| crystal | theory | remark | result |
|---|---|---|---|
| S diffusion along the Σ3(111)[1$\bar{1}$0] symmetric tilt GB in fcc Rh | PBEsol | the same calculation in r2SCAN missed its lab check | total activation energy for diffusion along [1$\bar{1}$0] 2.42 eV; total activation energy for diffusion along [11$\bar{2}$] 2.42 eV; activation energy in the easiest direction minus the bulk value -0.09 eV; segregation-corrected activation energy difference, Q$_{gb}$ + E$_{seg}$ − Q$_{bulk}$ (easiest direction) -0.19 eV |
| N diffusion along the Σ19 (116)[1-10] symmetric tilt grain boundary in bcc Mo | RPBE | the same calculation in r2SCAN missed its lab check | total activation energy for diffusion along [1$\bar{1}$0] 0.75 eV; total activation energy for diffusion along [33$\bar{1}$] 2.28 eV; activation energy in the easiest direction minus the bulk value 0.06 eV; segregation-corrected activation energy difference, Q$_{gb}$ + E$_{seg}$ − Q$_{bulk}$ (easiest direction) -1.82 eV |
| volume diffusion of Co in fcc Ir | r2SCAN | this method missed its lab check | activation energy for diffusion (including any defect formation energy) 4.07 eV |